PBEsol gives L10 VIr (under biaxial strain of +1.5% in the (001) plane, other dimensions fixed) a min. optical phonon freq. at Γ (imag. as negative) of 161.9 cm⁻¹.
PBEsol gives WGe2 (tungsten digermanide) (I4/mmm, No. 139) (under biaxial strain of +1% in the (100) plane, other dimensions fixed) a min. optical phonon freq. at Γ (imag. as negative) of 164.8 cm⁻¹.
PBE gives IrRh (P4/mmm, No. 123) (-2.25% (001) biaxial strain) a min. optical phonon freq. at Γ (imag. as negative) of 162.9 cm⁻¹.
PET-OMat-S (machine-learned potential) predicts that Ru3Co2Al5 (C2/m) has a min. optical phonon freq. at Γ (imag. as negative) of 140.1 cm⁻¹.